Within r²SCAN, the (10-10) surface of LiSc3Ru2 (P-3m1) is found to have an electron work function of 2.98 eV.
Ba2Lu2O5 (Ima2) was studied in r²SCANh, where its V/N equals 17.8 Å^3/atom.